Calculated properties

According to HSE06, a substitutional B atom next to a substitutional Al atom in Si-I (remark: shallow levels aren't counted) has a minimum stable charge of -2 e.

According to HSE06, a substitutional P atom next to a substitutional As atom in diamond (C) (remark: As_C–P_C(-1) is lower with its parts further apart; shallow levels aren't counted) has a minimum stable charge of -1 e.